- eta-Cu<sub>2</sub>In: GGA-PBEsol average volume per atom 14.8 Å³/atom
- PtFe in C2/m, no. 12: GGA-PBE calculated band gap 0.00 eV [measured: PtFe (P4/mmm): band gap 0 eV (metallic, no gap)]
- Fe<sub>6</sub>GaBi in P-6m2, no. 187: GGA-PBE maximum local spin moment 2.457 μB
- ordered Si<sub>0.5</sub>Sn<sub>0.5</sub> in R3m, no. 160: optB88-vdW (remark: doubtful: the gap is so narrow that the bands may be inverted) effective mass of electrons 0.12 mₑ
- Ba3ZrHf2O9 in P4/mmm, -3% uniaxial strain along [001]: DFT-LDA average Poisson strain 0.610 %
- Sc4In3N7 in C2/m: GGA-PBEsol effective mass of electrons 0.89 mₑ
- Ti7NbN8 in C2/m, -2% uniaxial strain along [100]: PET-OMAD-S (machine-learned potential) average volume per atom 9.4 Å³/atom
- NaCl-type yttrium antimonide: GGA-PBEsol Fermi velocity averaged over the Fermi surface 7.353 10⁵ m/s
- ZnHgSeTe in R3m, no. 160: GGA-PBEsol average volume per atom 28.3 Å³/atom
- tetragonal Sr2HfNbO6 in I4/m: SevenNet-l3i5 (machine-learned potential) average volume per atom 13.7 Å³/atom
- YInSe<sub>2</sub>Cl<sub>2</sub>, ultrathin sheet: GLLB-SC hole eff. mass (directional harmonic avg.) 0.994 mₑ
- ZnCdGeSiO<sub>6</sub> in R3, no. 146: WC calculated smallest valence-to-conduction band gap at the same k-point 2.639 eV
- GdB<sub>6</sub> (gadolinium hexaboride) in Pm-3m, no. 221: GGA-PBEsol total magnetic moment per atom 0.96 Bohr magnetons per atom
- Sr<sub>2</sub>HfTiO<sub>6</sub> in P4/m, no. 83: GGA-PBEsol effective mass of electrons 0.64 mₑ
- CrTiNbN<sub>3</sub> in P3m1, no. 156, +2% (11-20) biaxial strain: GGA-PBEsol a-axis length 3.041 Å, unit-cell parameter c 7.368 Å, mass per unit volume 6.723 g cm⁻³, mean distance to the closest neighbouring atom 2.091 Å, distance from nitrogen to the closest atom in its first coordination shell 2.052 Å, longest center-to-vertex distance in the N coordination polyhedron 2.221 Å
- KErCoS3 in Cmcm: GGA-PBE average volume per atom 24.1 Å³/atom